{"formula": "[Sn(HPO4)(OH)4(H2O)]²⁻(aq)", "case": "octahedral, singlet, ligand bound by 1 phosphoryl O, protonated at phosphoryl O; ligand, in any protonation state: phosphate", "xc": "B3LYP-D4/C-PCM with no outer waters", "bond length from Sn to the ligand's phosphoryl O [Å]": 2.112, "minimum Sn–OH bond distance [Å]": 2.043, "longest Sn–OH bond length [Å]": 2.073, "Sn–OH2 bond length [Å]": 2.273}
{"formula": "aqueous [Sn(HPO4)(H2O)3]", "case": "distorted seesaw, singlet, ligand bound by 1 phosphoryl O, protonated at phosphoryl O; ligand, in any protonation state: phosphate", "xc": "B3LYP-D4/C-PCM with no outer waters", "bond length from Sn to the ligand's phosphoryl O [Å]": 2.127, "shortest Sn–OH2 bond length [Å]": 2.307, "largest Sn–O_w bond distance [Å]": 2.505}